{"formula": "a Si dangling bond (backed by three Si) with N in place of the Si near the interface of SiO2 on Si0.75Ge0.25(001) strained to Si", "case": "0.8 Å into the Si0.75Ge0.25 from interface 2", "xc": "TASK", "remark": "one site in one model; shallow levels aren't counted", "stable charge across the gap of Si0.75Ge0.25 [e]": 0.00}
{"formula": "B on Si's site with added H near the interface of pseudomorphic Si0.75Ge0.25 on Si(001)", "case": "d_int = 7.5 Å (in Si, from interface #1)", "xc": "r²SCAN", "remark": "one site in one model; shallow levels aren't counted", "stable charge across the gap of Si0.75Ge0.25 [e]": 0.00}
{"formula": "H-decorated B_Si near the interface of a HfO2/SiO2 stack on Si0.75Ge0.25(001) strained to the Si lattice", "case": "7.3 Å from interface 1 into the Si0.75Ge0.25, whose upper (001) face abuts SiO2", "xc": "TASK", "remark": "one site in one model; shallow levels aren't counted", "stable charge across the gap of Si0.75Ge0.25 [e]": 0.00}